Calculated properties

When the etch step (*Ge)GeF3 + H2O(g) → *GeH + GeF3(OH)(g) (H2O breaking the last Ge-Ge back bond; once the site has reacted with 2 F2) on Ge(111), with one F on each top Ge atom (1.25 nm² cell) is calculated with r²SCAN+rVV10 (remark: an adsorbed atom starts beneath the surface; may include the relief of strain in an etched pit; other bonds change too), the Δμ per cell along the outward normal (final minus initial surface, any gaseous product removed) is 0.16 e Å.
When the etch step *Zr + *OH + HCl(g) + H2O(g) → *Zr-Cl + H2O(g) + H2O(g) (HCl turning OH into H2O, with H2O as the proton's relay) on hydroxylated monoclinic ZrO2(-111) at 2.3 terminal OH nm⁻², 2.3 bridging OH nm⁻² and 2.3 H2O nm⁻² (1.33 nm² cell) is calculated with r²SCAN+rVV10, the Δμ per cell along the outward normal (final minus initial surface, any gaseous product removed) is -0.17 e Å.
When the reaction BH2* + H* → BH* + H2(g) (elimination from an adsorbed fragment; the group's H leaves with the other site's H) at two bonded surface atoms (Ge-BH2 and Ge-H) on otherwise H-covered Si(110) (1.25 nm² cell) is calculated with r²SCAN+rVV10, the reaction-induced change in the cell's outward surface dipole, with any gaseous byproduct removed, relative to the surface before the step is -0.02 e Å.
We ran r²SCAN+rVV10 on the etch step (*N)3SiF + FNO(g) → (*N)2SiF2 + *N(NO) (FNO breaking the Si-N back bond) on a-Si3N4 (4.3 F nm⁻², 4.3 NH nm⁻²) (at the Si that starts bonded to F at 1.58, N at 1.73, N at 1.77 and N at 1.80 Å, whose 1.77 Å bond breaks, 1.16 nm² cell) (remark: its edge-sharing tetrahedra may be unusually reactive; one patch of a glass that a learned potential made; one site of one small amorphous model; the surface is metastable, as it has a lower form) and found that its change in outward dipole moment per cell from the initial surface to the adsorbed products is -0.38 e Å.
When the reaction O-H* + In(acac)3 → O-In(acac)2* + Hacac (first ligand exchange) on hydroxylated α-phase Al2O3(0001) at 15.3 bridging OH per nm² (1.37 nm² cell) is calculated with r²SCAN+rVV10 (remark: crowded by its periodic images), the change in the supercell dipole moment along the outward surface normal from the pre-reaction surface to the TS is 0.13 e Å, the Hirshfeld charge Q_Hirsh (reacting H, TS) is 0.11 e and the Hirshfeld charge Q_Hirsh (reacting In, TS) is 0.69 e.
When the etch step (*O)SiF3 + FNO(g) → *ONO + SiF4(g) (FNO breaking the last Si-O back bond; once the site has reacted with 1 HF) on α-quartz SiO2(0001) surface with 9.7 geminal OH groups per nm² (1.44 nm² cell) is calculated with r²SCAN+rVV10, the Δμ per cell along the outward normal (final minus initial surface, any gaseous product removed) is -0.02 e Å.
When a neutral C atom on Si's site in clean Si(001)-2×1, strained by +1.5% in its plane (2.44 nm² cell) is calculated with r²SCAN+rVV10, the change in the cell's outward dipole (with C in the second atomic layer, from the slab with C in the ninth atomic layer) is 0.02 e Å.
When the etch step CH3F(g) → CH3 (near the surface, with no covalent bond to it) + F (on 2 Mo) (CH3F breaking its C-F bond) on MoS2 monolayer missing one top S in every 16 (1.40 nm² cell) is calculated with r²SCAN+rVV10, the Δμz per cell (TS − initial surface, z pointing out of the surface) is 0.30 e Å and the change in outward dipole moment per cell from the initial surface to the adsorbed products is 0.00 e Å.
When the reaction OH* + N2H4 → NHNH2* + H2O (surface group's replacement) on (-111) surface of monoclinic HfO2, hydroxylated with 2.3 terminal and 2.3 bridging OH per nm² (1.31 nm² cell) is calculated with r²SCAN+rVV10, the reaction-induced change in the cell's outward surface dipole, with any gaseous byproduct removed, relative to the surface before the step is 0.47 e Å.
We ran r²SCAN+rVV10 on the etch step Cl2(g) → Cl (on 1 In and 1 O) + Cl (on 2 In), with the surface's In-O parted (Cl2 breaking its Cl-Cl bond) on clean bixbyite-type In2O3(111) (1.78 nm² cell) and found that its change in outward dipole moment per cell from the initial surface to the adsorbed products is -0.10 e Å.
We ran r²SCAN+rVV10 on the etch step *NH + HCl(g) → Cl (on 1 Al) + *NH-H (HCl splitting its H-Cl bond) on AlN(10-10), with one F on each top Al and one H on each top N (0.93 nm² cell) (remark: the product has a lower form) and found that its change in outward dipole moment per cell from the initial surface to the adsorbed products is -0.10 e Å.